Computed values

crystal	space group	case	functional	remark	result	observed
Co-Ni compound CoNi5	P2/m, no. 10	-	vdW-DF-cx	-	net magnetic moment μ 0.79 Bohr magnetons per atom	-
InAl5As6 (indium aluminum arsenide)	C2, no. 5	(100) surface, 12.2 Å film	DFT (PBEsol)	-	surface energy σ 0.80 J/m²	-
Zr-Ta-Fe compound Zr2TaFe	-	(110) surface slab, about 9 Å thick	r2SCAN meta-GGA	doubtful	maximum spin magnetic moment on a single atom 2.000 μB	-
PbSr2C3O9	C2, no. 5	-	MACE-MPA-0 (machine-learned potential)	-	highest phonon frequency at q = 0 for the cell used in the calculation 1432 cm^-1	-
θ-Al2O3	-	Re on the Al site (Re_Al) (4-fold site), 12.5% Re	HSE12	-	computed widest gap in the density of states around EF 3.120 eV; computed energy gap between occupied and unoccupied states 3.120 eV; total spin magnetic moment of the cell 2 μB; maximum spin magnetic moment on a single atom 1.134 μB	undoped Al2O3 (θ, C2/m): band gap 7.4 eV
Sr-Pt-In compound SrPt2In2	C2/m, no. 12	(110) surface, 12.1 Å film	BLYP	-	electronic DOS in a window of about ±0.2 eV centered on the Fermi energy 0.496 states/eV per atom	-
Al7As4Sb3	Imm2, no. 44	neutral Al vacancy (V_Al) (site 1 of 4), 28-atom cell, from the pure elements	PBEsol+D3(BJ)	doubtful: it includes the strain energy of another functional's geometry	E_form 3.39 eV	-
Ga4BNP4	Cm	-	DFT (PBEsol)	-	atomic volume 16.3 Å^3/atom	-
Sc2Te3	R-3	-	HSE06 hybrid DFT	-	computed band gap 1.00 eV	-
Ba3SrCu4O8 (barium strontium copper oxide)	Cm, no. 8	-	r2SCAN meta-GGA	doubtful: it includes the strain energy of another functional's geometry	enthalpy of mixing ΔH_mix from the Cmcm end members SrCuO2 and BaCuO2 11.33 meV atom⁻¹	-
La3Sc3As2S	Cm	-	SevenNet-l3i5 (machine-learned potential)	-	formation energy per atom -1.07 eV per atom	-
GaBaBO3F2	P6_3/m, no. 176	-	HSE06 hybrid DFT	-	computed widest gap in the density of states around EF 7.214 eV; computed energy gap between occupied and unoccupied states 7.214 eV	-
La3Pt2Pd2Ge4 (lanthanum platinum palladium germanide)	Immm, no. 71	neutral La vacancy (V_La) (14-fold site), 33-atom cell	r2SCAN meta-GGA	-	electronic DOS in a window of about ±0.4 eV centered on the Fermi energy 0.591 states/eV per atom	-
Y4InSnC2 (yttrium indium tin carbide)	P-6m2, no. 187	neutral Y-on-In antisite defect (Y_In), 32-atom cell	DFT-LDA	-	electronic DOS in a window of about ±0.4 eV centered on the Fermi energy 0.551 states/eV per atom	-
Pd2P	Cmc21	(110) surface, 7.9 Å film	BEEF-vdW	-	electronic DOS in a window of about ±0.2 eV centered on the Fermi energy 0.518 states/eV per atom	-
(010)-oriented AlGaSSe2 surface	Cc, no. 9	5.7 Å film	HSE06 hybrid DFT	-	avg. NN distance rNN 2.259 Å; film thickness (nucleus to nucleus) 4.175 Å; smallest interatomic separation 2.187 Å	-
CuRa2PoO6	Fm-3m, no. 225	Br on the Po site (Br_Po), 1 in 4	PET-MAD-S 1.6 (machine-learned potential)	-	ΔE_sub 3.97 eV	-
24R-SiC	R3m, no. 160	Pd on the Si site (Pd_Si) (site 6 of 8), 3.12% Pd	GFN1-xTB (tight binding)	doubtful	computed widest gap in the density of states around EF 0.861 eV	undoped SiC (24R, R3m): band gap 2.73 eV (8 K, exciton energy gap)
MnSrTeO6	P312, no. 149	-	HSE06 hybrid DFT	-	a-axis length 5.060 Å; unit cell dimension c 5.432 Å	-
Y-Rh-Ga compound Y2RhGa6	P-3, no. 147	-	r2SCAN meta-GGA	-	a-axis length 5.780 Å; unit cell dimension c 5.668 Å	-
MoWS2Te2	Pm, no. 6	two-dimensional (2D) nanosheet, 1 layer	HSE06+D3(BJ)	doubtful	electron affinity (EA) 4.60 eV	-
(11-20)-oriented Ta2Hf2CN3 surface	P-3m1, no. 164	7.7 Å film	PET-OMat-S (machine-learned potential)	-	surface energy σ 2.32 J/m²	-
HgAg2GeSe2Te2	C2, no. 5	Zn on the Ag site (Zn_Ag), 1 in 8	r2SCAN meta-GGA	-	computed energy gap between occupied and unoccupied states 0.000 eV	-
La-Sc-Ni-Sn compound LaScNi2Sn2	P-3m1, no. 164	-	GAM	-	bulk modulus B0 75 GPa	-